Simulation summary

crystal, space group, theory, remark, enthalpy of mixing ΔH_mix with respect to pure P63/mmc beryllium and P63/mmc calcium [meV/atom]
CaBe3, P63/mmc, PET-OMAD-S (machine-learned potential), doubtful: the cell and its end members may not have kept one structure, 240.9
Ca7Be, P-6m2, r²SCAN, doubtful: the cell and its end members may not have kept one structure, 268.9